## BaSiTeSe2 (Pnma), (011) surface
r²SCAN results
surface energy γ: 0.29 J m-2

## monoclinic Ag₂Au₄Pt₃ (201) (Cm)
r²SCAN results
surface energy γ: 1.26 J m-2

## tetragonal Ga₄GeSb₂Te (102) (I4̄2m)
r²SCAN+rVV10 results
surface energy γ: 0.72 J m-2

## tetragonal FeTcTi₂ (311) (P4/mmm)
r²SCAN results
surface energy γ: 2.71 J m-2